According to PBEsol, a (11-20) film of RbPdF6 (about 8 Å thick (on the ordered crystal's own axes)) (remark: doubtful: the average over energy may be far from the value at the Fermi level itself, and can even change the other way) has an average DOS within approximately ±0.2 eV of the Fermi level of 1.600 states/eV per atom.